Computed values

Within DFT-PBEsol, the hexagonal BiNa3(0001) surface (P63/mmc) (14.4 Å film) is found to have an ionization energy of 2.83 eV.
Br substituting for S (site 3 of 3) in Hf2ZrS3Se3 (P3m1) (1 in 12) was studied in DFT (LDA) (remark: doubtful), where its net magnetic moment of the simulation cell (spin only) equals 0.196 μB and its maximum spin magnetic moment on a single atom equals 0.035 μB.
Within DFT (LDA), the orthorhombic ZnSb(010) surface (Pbca) (7.8 Å film) is found to have a surface formation energy of 0.48 J/m^2.
Within MACE-MPA-0 (machine-learned potential), Mo-site W (site 2 of 2) in MoTaN2 (P3m1) (1 in 8) is found to have a substitutional energy of 0.35 eV.